DFT-HSE06 gives LaZnSi (P-6m2, No. 187) ((0001) biaxial strain, ε = +2%) a lowest ω_opt(Γ) (< 0 if imaginary) of 112.4 1/cm.
DFT-r2SCAN gives MgY2F8 (C2/m) (+3% uniaxial strain along [010], other dimensions held) a lowest ω_opt(Γ) (< 0 if imaginary) of 113.9 1/cm, a mean clamped-ion dielectric constant of 2.239 and a n_∞ (orientational average) of 1.496.
PET-OMAD-S (machine-learned potential) predicts that BaMgRh2N2 (P4/mmm, No. 123) (same cell size and shape as CaMgRh2N2) has a lowest ω_opt(Γ) (< 0 if imaginary) of -72.18 1/cm.
DFT-PBEsol predicts that K3AlP2 (Ibam) (+2.4% biaxial strain in the (001) plane) has a lowest ω_opt(Γ) (< 0 if imaginary) of 59.18 1/cm.
PET-OMAD-S+D3(BJ) (machine-learned potential) gives Mo3S2SeTe3 (Cm) (at 4 GPa) a lowest ω_opt(Γ) (< 0 if imaginary) of 88.88 1/cm.
DFT-r2SCAN predicts that ordered Mg0.5Cd0.5S (P-4m2, No. 115) has a lowest ω_opt(Γ) (< 0 if imaginary) of 49.80 1/cm, a mean clamped-ion dielectric constant of 4.530, a n_∞ (orientational average) of 2.128 and a Δn (n_e − n_o) of -0.015.
DFT-PBEsol predicts that La2Ni8AlSi (Immm, No. 71) has a lowest ω_opt(Γ) (< 0 if imaginary) of 75.31 1/cm.
DFT-HSE06 gives AgInAu2 (Pmm2) a lowest ω_opt(Γ) (< 0 if imaginary) of 55.27 1/cm.
DFT-PBEsol gives La4SnGe3 (Cm) a lowest ω_opt(Γ) (< 0 if imaginary) of 60.07 1/cm.
r2SCAN+D3(BJ) predicts that NbSnS2Se2 (P-3m1, No. 164) ((0001) biaxial strain, ε = -2.4%) has a lowest ω_opt(Γ) (< 0 if imaginary) of 28.12 1/cm.
DFT-r2SCAN gives Sr2LuSbO6 (C2/m, No. 12) a lowest ω_opt(Γ) (< 0 if imaginary) of 66.94 1/cm, a mean clamped-ion dielectric constant of 3.762 and a n_∞ (orientational average) of 1.940.
DFT-PBEsol gives NbTiMn4 (F-43m) (on the lattice of HfTiMn4) a lowest ω_opt(Γ) (< 0 if imaginary) of 146.2 1/cm.
SG4 predicts that AgAlTe2 (P-4m2, No. 115) has a lowest ω_opt(Γ) (< 0 if imaginary) of 35.53 1/cm.
MACE-MPA-0 (machine-learned potential) gives YTiIrZn (F-43m, No. 216) a lowest ω_opt(Γ) (< 0 if imaginary) of 14.22 1/cm.
PET-OMat-S (machine-learned potential) gives Cu2ZnSnSeTe3 (Cm, No. 8) ((001) biaxial strain, ε = +1%) a lowest ω_opt(Γ) (< 0 if imaginary) of 49.59 1/cm.
DFT-PBEsol gives MnPt7 (Fm-3m, No. 225) (remark: not the ground state) a lowest ω_opt(Γ) (< 0 if imaginary) of 84.55 1/cm.